Computed values

HSE06 run on O interstitial near the amorphous Al2O3/amorphous SiO2 interface, 5.5 Å into the amorphous SiO2 from interface 1, bonded to 2 Si at charge +1, bonded to 2 Si at charge -2, Fermi level at the VBM of amorphous Al2O3, against O2 molecules (remark: one site in one model; includes a wider rearrangement of the stack; the defect moves or rebonds away from this site; its depth differs with its charge; not checked against measurements) finished: formation energy (q = -1) = 3.24 eV
HSE06 run on In-on-Al substitutional defect near the amorphous Al2O3/amorphous In3GaZn2O8 heterointerface, 0.3 Å into the amorphous Al2O3 from interface 1, at a site bonded to 4 O, Fermi level at the VBM of amorphous In3GaZn2O8, against tetragonal In and fcc Al (remark: one site in one model; a hybrid's energy for a metal is a doubtful reference; not checked against measurements) finished: formation energy (q = 0) = 4.53 eV
rev-vdW-DF2 run on CH2CN/HfN(100) with mixed Hf/N termination (remark: this method missed its lab check) finished: formation energy referenced to gas-phase CH4, NH3 and H2 = 1.68 eV
RPBE//rev-vdW-DF2 run on Al(N(CH3)2)Cp adsorbed on Al-terminated NiAl(100) (remark: the same calculation in rev-vdW-DF2 missed its lab check; an adsorbate's ring lies on the surface, and has nearly left its metal) finished: formation energy w.r.t. Al(s) + CH4(g) + NH3(g) + H2(g) = 7.31 eV
HISS run on O vacancy close to the Si(111)/SiO2 interface, 0.6 Å into the amorphous SiO2 from interface 1, at a site bonded to 2 Si, Fermi level at the VBM of Si, against O2 molecules (remark: one site in one model; not checked against measurements) finished: formation energy (q = +2) = 6.20 eV, formation energy (q = +1) = 6.01 eV, formation energy (q = 0) = 5.41 eV
optB88-vdW//rev-vdW-DF2 run on cyclo-CCCH2CH2CCHCH2CH adsorbed on Ir(100) (remark: the same calculation in rev-vdW-DF2 missed its lab check) finished: formation energy referenced to gas-phase CH4 and H2 = 6.45 eV
HISS run on near-interfacial oxygen vacancy in the HfO2/GaAs(110) system, 5.4 Å into the amorphous HfO2 from interface 1, the upper (110) face of GaAs against HfO2, at a site bonded to 3 Hf, Fermi level at the VBM of GaAs, against O2 molecules (remark: one site in one model; not converged with the cell's size; a lower structure may be missing; not checked against measurements) finished: formation energy (q = +2) = 4.37 eV
r2SCAN run on Ga on Si's site near the interface of SiO2 on the polar faces of Al0.25Ga0.75N, 2.0 Å into the amorphous SiO2 from interface 2, the N face, (000-1), of Al0.25Ga0.75N against SiO2, at a site bonded to 1 N + 3 O, Fermi level at the VBM of Al0.25Ga0.75N, against α-Ga and Si (remark: one site in one model; not converged with the cell's size; a broken-symmetry spin state; not checked against measurements) finished: formation energy (q = +1) = 4.37 eV